{"formula": "PtNi3", "sg": "R-3m", "case": "no spin", "xc": "GGA-PBE", "remark": "doubtful", "density of states within about 0.4 eV of the Fermi level [states/eV per atom]": 1.983}
{"formula": "TiWSn4", "sg": "Fdd2", "xc": "GGA-PBEsol", "lattice constant a [Å]": 5.543, "lattice constant b [Å]": 9.555, "lattice constant c [Å]": 18.86, "density [g/cm³]": 9.397, "mean distance to the nearest neighbour [Å]": 2.810, "shortest distance from W to its first shell of neighbours [Å]": 2.763}
{"formula": "Pb3ZrTi2O9", "sg": "Pmm2", "case": "+2% biaxial strain in the (001) plane", "xc": "SevenNet-l3i5 (machine-learned potential)", "energy relative to the unstrained cell [meV/atom]": 3.164, "mean in-plane stress, positive in tension [GPa]": 1.895}
{"formula": "SbVS4", "sg": "P-6m2", "xc": "PBE+D3(BJ)", "energy of formation [eV/atom]": -0.40}